Computed values

TiSnTaS6 [Cm] was studied in r²SCAN+rVV10+SOC, where its volume equals 20.9 Å³ per atom.